DFT results

Ga3Ti4Si5 (space group Cm, no. 8)
functional: r2SCAN
electronic density of states near the Fermi level (within about 0.4 eV): 0.415 states/eV per atom

Sc3ZrCu2 (space group P4/mmm)
functional: SG4
electronic density of states near the Fermi level (within about 0.4 eV): 1.000 states/eV per atom

Ta5NbN6 (space group P-62m)
functional: PBEsol
electronic density of states near the Fermi level (within about 0.4 eV): 0.185 states/eV per atom
G_Hill: 225.2 GPa
Hill Young's modulus E_H: 558.9 GPa
largest normal-mode wavenumber at the simulation cell's Brillouin-zone center: 671.1 cm^-1
ΔH_mix relative to NbN (P63/mmc) and TaN (P63/mmc): -2.968 meV atom⁻¹
Hill-averaged Poisson ratio: 0.241

GaRh4Y2B3C2 (space group Amm2, no. 38)
functional: r2SCAN
electronic density of states near the Fermi level (within about 0.4 eV): 0.357 states/eV per atom
largest normal-mode wavenumber at the simulation cell's Brillouin-zone center: 1218 cm^-1

TaW2B6 (space group R-3m)
functional: r²SCAN+rVV10
electronic density of states near the Fermi level (within about 0.4 eV): 0.306 states/eV per atom

Y2CoNiIn4 (space group Amm2)
functional: optB88-vdW
electronic density of states near the Fermi level (within about 0.4 eV): 0.688 states/eV per atom

CsCl-type IrY
functional: r²SCAN+rVV10
electronic density of states near the Fermi level (within about 0.4 eV): 0.400 states/eV per atom

Pt2Ti2S3Se5 (space group Pm, no. 6), +0.75% uniaxial strain along [001]
functional: optB88-vdW
electronic density of states near the Fermi level (within about 0.4 eV): 0.261 states/eV per atom
total energy per atom referenced to zero strain: 0.009 meV atom⁻¹
axial stress under uniaxial loading (tensile positive): 0.191 GPa

NiCoFe2 (space group F222, no. 22)
functional: TASK
electronic density of states near the Fermi level (within about 0.4 eV): 0.682 states/eV per atom
spin polarization near the Fermi level: -66.29 %
maximum spin magnetic moment on a single atom: 2.965 μ_B

CdHgTl2Cl2 (space group P-4m2)
functional: LDA
remark: doubtful
electronic density of states near the Fermi level (within about 0.4 eV): 0.086 states/eV per atom

Ta2CN (space group Amm2, no. 38)
functional: vdW-DF-cx
electronic density of states near the Fermi level (within about 0.4 eV): 0.334 states/eV per atom

Sr6Ag3AlSn2 (space group C2), -1% uniaxial strain along [001]
functional: r2SCAN
electronic density of states near the Fermi level (within about 0.4 eV): 0.628 states/eV per atom
total energy per atom referenced to zero strain: 0.431 meV atom⁻¹
axial stress under uniaxial loading (tensile positive): -0.484 GPa

In6N2P2SbAs (space group P1, no. 1)
functional: HSE06
electronic density of states near the Fermi level (within about 0.4 eV): 0.037 states/eV per atom

Au9Ti2Hf (space group P-3m1, no. 164)
functional: optB88-vdW
electronic density of states near the Fermi level (within about 0.4 eV): 1.117 states/eV per atom
spin polarization near the Fermi level: 33.09 %
maximum spin magnetic moment on a single atom: 1.345 μ_B

VSe2 (space group R-3m, no. 166)
functional: rev-vdW-DF2
electronic density of states near the Fermi level (within about 0.4 eV): 0.688 states/eV per atom
spin polarization near the Fermi level: 14.45 %
maximum spin magnetic moment on a single atom: 0.696 μ_B

Al3MoSc2 (space group R-3m, no. 166)
functional: PBEsol
electronic density of states near the Fermi level (within about 0.4 eV): 0.745 states/eV per atom
G_Hill: 68.97 GPa
Hill Young's modulus E_H: 171.5 GPa
elastic tensor component C11: 187.9 GPa
elastic tensor component C12: 60.69 GPa
elastic tensor component C13: 70.73 GPa

Pb2Ni2BaO7 (space group I4/mmm, no. 139)
functional: MS0
remark: not the ground state
electronic density of states near the Fermi level (within about 0.4 eV): 0.239 states/eV per atom
spin polarization near the Fermi level: 7.32 %
maximum spin magnetic moment on a single atom: 0.565 μ_B

CdGe2Sn3Se6 (space group C2/m)
functional: HSE06
electronic density of states near the Fermi level (within about 0.4 eV): 0.076 states/eV per atom

Ti4Sc3HfP4 (space group I4mm, no. 107)
functional: r2SCAN
electronic density of states near the Fermi level (within about 0.4 eV): 0.668 states/eV per atom
largest normal-mode wavenumber at the simulation cell's Brillouin-zone center: 376.6 cm^-1
ΔH_mix relative to ScTiP (P4/nmm) and HfTiP (P4/nmm): -1.169 meV atom⁻¹

VNbTa10 (space group C2/m, no. 12)
functional: vdW-DF3-opt1
electronic density of states near the Fermi level (within about 0.4 eV): 1.364 states/eV per atom

SrNiSiGe2 (space group Fmm2)
functional: LDA (VWN)
electronic density of states near the Fermi level (within about 0.4 eV): 0.351 states/eV per atom

Hf5TiFe4Ni2 (space group I4/mmm)
functional: r2SCAN
electronic density of states near the Fermi level (within about 0.4 eV): 0.661 states/eV per atom
largest normal-mode wavenumber at the simulation cell's Brillouin-zone center: 271.4 cm^-1
ΔH_mix relative to Hf3Fe2Ni (P4/mmm) and Ti3Fe2Ni (P4/mmm): 11.79 meV atom⁻¹

WMo2Ti3B6 (space group C2, no. 5)
functional: HSE06
electronic density of states near the Fermi level (within about 0.4 eV): 0.168 states/eV per atom

CrPd2Zn (space group Fmmm)
functional: PBEsol
electronic density of states near the Fermi level (within about 0.4 eV): 0.671 states/eV per atom
G_Hill: 66.45 GPa
Hill Young's modulus E_H: 175.2 GPa
largest normal-mode wavenumber at the simulation cell's Brillouin-zone center: 248.4 cm^-1
maximum spin magnetic moment on a single atom: 3.130 μ_B
Hill-averaged Poisson ratio: 0.318